compound, space group, system, theory, remark, total magnetic moment per cell [Bohr magnetons], maximum atom-resolved spin moment [Bohr magnetons]
Cd2SSe, P3m1, "As substituting for Se, under -2.4% of biaxial strain in the (0001) plane, 11.1% As", DFT-PBE, "doubtful: the moment doesn't fit the electron count, so bands are partly filled on this k-mesh", 0.543, 0.116